Simulation summary

r²SCAN predicts that BaRhAl$_2$ (Cmcm) has a states at the Fermi level of 0.48 per eV per atom. r2SCAN+U gives MgFeGeO$_4$ (Imma) a formation energy of -2.19 eV/atom. r2SCAN+SOC gives C12H6F2N2O4Zn (Fdd2) a r2SCAN gap with the coupling of 3.24 eV. r²SCAN predicts that LaY$_2$Ag$_6$ (P6/mmm) has an absorption of a small sphere in water (400 to 700 nm) of 34 μm²/μm³ and an absorption of a small sphere in water (700 to 1350 nm) of 3.8 μm²/μm³. r²SCAN predicts that Cm$_4$Si$_3$S$_{12}$ (R3c) has a mean Bader charge (Cm) of 1.92 e, a mean Bader charge (Si) of 2.70 e and a mean Bader charge (S) of -1.32 e. r²SCAN predicts that Y$_3$Pd$_5$Cu$_2$ (P4/mbm) has an electrons per atom (filled shells, Y 4d) of 1.9, a band centre from the Fermi level (filled shells, Y 4d) of -2.59 eV, an electrons per atom (filled shells, Pd 4d) of 9.3, a band centre from the Fermi level (filled shells, Pd 4d) of -3.20 eV, an electrons per atom (filled shells, Cu 3d) of 9.7 and a band centre from the Fermi level (filled shells, Cu 3d) of -3.04 eV. r2SCAN+rVV10 gives SrSbS$_2$I (P2$_1$/m) an electron effective mass of 0.36 m_e. r²SCAN predicts that Fe$_4$Ir$_2$InSi (P$\bar{4}$m2) has a volume of 13.5 Å³/atom. r²SCAN gives AsPO$_5$ (C2/c) an electrons per atom (filled shells, As 4s) of 0.6, a band centre from the valence band top (filled shells, As 4s) of -10.79 eV, an electrons per atom (filled shells, As 4p) of 1.2, a band centre from the valence band top (filled shells, As 4p) of -6.98 eV, an electrons per atom (filled shells, P 3p) of 1.1 and a band centre from the valence band top (filled shells, P 3p) of -5.64 eV. r2SCAN+rVV10 predicts that Ac$_2$NCl$_3$ (Ibam) has an energy above hull of 0.0 meV/atom, a cohesive energy of 5.33 eV/atom, a density of 6.02 g/cm³ and a formation energy with spin-orbit coupling of -2.586 eV/atom. r²SCAN predicts that Cs$_2$K$_2$PuO$_6$ (C2/m) has a mean Bader charge (Cs) of 0.86 e, a mean Bader charge (K) of 0.85 e, a mean Bader charge (Pu) of 2.78 e and a mean Bader charge (O) of -1.03 e. r2SCAN+U gives CeEu$_2$TaO$_6$ (P2$_1$/c) a quadrupole coupling size (Ta) of 417 MHz and a highest NQR line (Ta) of 80.0 MHz.